## SrAl2C2 (space group P-3m1)
DFT-LDA results
ΘD (elastic): 715.5 K

## CdNbAu2 (space group P4/mmm)
HSE results
ΘD (elastic): 217.1 K

## Ca3Li2Zn2P4 (space group P-3m1)
GGA-PBEsol results
ΘD (elastic): 471.9 K

## ordered RbNa0.5Li0.5S (space group P-4m2)
GGA-PBEsol results
ΘD (elastic): 242.8 K

## K2InH5 (space group P4/mmm)
vdW-DF3-opt1 results
ΘD (elastic): 275.1 K

## CaFeBiHfO6 (space group R3)
MACE-MPA-0 (machine-learned potential) results
remark: not the ground state
ΘD (elastic): 360.0 K

## monoclinic AlNbO4
GGA-PBEsol results
ΘD (elastic): 623.1 K

## ScHfRuCo (space group F-43m)
GGA-PBEsol results
ΘD (elastic): 371.7 K

## La2N (space group P4/mmm)
GGA-PBEsol results
ΘD (elastic): 293.4 K

## ordered Si0.1Ge0.9 (space group Cm)
MACE-MPA-0 (machine-learned potential) results
ΘD (elastic): 345.7 K

## Cd4SrO5 (space group I4/m)
GGA-PBEsol results
ΘD (elastic): 368.1 K

## Ga3BNP3 (space group Amm2)
GGA-PBEsol results
ΘD (elastic): 549.5 K

## ordered Sc0.5Al0.5N (space group P2/m)
GGA-PBEsol results
ΘD (elastic): 953.8 K

## Rh2NiAl (space group P4/mmm)
HSE results
ΘD (elastic): 485.1 K

## SrPbAlNbO6 (space group F-43m)
MACE-MPA-0 (machine-learned potential) results
ΘD (elastic): 512.6 K

## Pd4Au (space group C2/m)
GGA-PBEsol results
remark: doubtful: it relaxed to a cell whose proportions differ from the given one's by over 8%
ΘD (elastic): 258.0 K